First-principles data

With r2SCAN+rVV10, we obtain for a film of TaC (100) on TaN (11-20) [P-62m] a shortest distance across the interface of 2.17 Å. Calculations on PtGe2 on Ge(001) with r2SCAN with HSE06 band edges yield an n-type Schottky barrier of 0.743 eV and a p-type Schottky barrier of -0.0908 eV. Calculations on EuIr<sub>2</sub>As<sub>2</sub> (P4/nmm) with r²SCAN yield a maximum magnetic moment on an individual atom of 6.72 Bohr magnetons, a saturation magnetization of 0.00 T, a Fermi-level spin polarization magnitude of 0.00 % and a FM stabilisation energy against the most favourable competing order of -11 meV per magnetic atom. Calculations on bilayer NbCrSe<sub>5</sub> with r2SCAN+rVV10 yield a normal traction–separation stiffness of 54.8 GPa/nm, an interlayer shear force constant per unit area of 35.3 GPa/nm and a vdW gap between facing atomic planes of 0.437 Å.